DFT results

- Rb2CdInBr5 (space group Cmc2_1, no. 36): r²SCAN+rVV10 EFG tensor eigenvalue V_zz for Cd -8.35 ×10²¹ V/m², electric field gradient asymmetry η at the cadmium nucleus 0.30, EFG tensor eigenvalue V_zz for In -5.99 ×10²¹ V/m², electric field gradient asymmetry η at the indium nucleus 0.90, magnitude of C_Q(In) 112 MHz, highest ν_NQR(In) 17.4 MHz
- BaTaF7 (space group Pa-3, no. 205): r²SCAN with spin–orbit coupling r²SCAN energy gap with spin-orbit interaction 6.48 eV